{"compound": "CaNa2Se2", "space_group": "P-3m1", "method": "HSE06", "remark": "doubtful: it includes the strain energy of another functional's geometry", "heat of formation [eV per atom]": -1.55}
{"compound": "K2PdF3Cl", "space_group": "Amm2", "method": "HSE06", "heat of formation [eV per atom]": -2.13}
{"compound": "NiCu6 intermetallic", "space_group": "R-3", "method": "PBEsol", "heat of formation [eV per atom]": 0.00}
{"compound": "ordered Ga1.5Al0.5NAs", "space_group": "Pm", "method": "PBEsol", "heat of formation [eV per atom]": -0.33}
{"compound": "Sn7C7Si2", "space_group": "P3m1", "method": "r²SCAN-L", "remark": "doubtful: it includes the strain energy of another functional's geometry", "heat of formation [eV per atom]": 1.00}
{"compound": "Cs2MnBr4", "space_group": "I4/mmm", "method": "LDA", "remark": "not the ground state; doubtful: it includes the strain energy of another functional's geometry", "heat of formation [eV per atom]": -1.52}
{"compound": "AuAlO2 (gold aluminum oxide)", "space_group": "I-42d", "method": "r²SCAN+rVV10", "heat of formation [eV per atom]": -1.82}
{"compound": "CoNi3Ag2", "space_group": "P3m1", "method": "PBEsol", "heat of formation [eV per atom]": 0.20}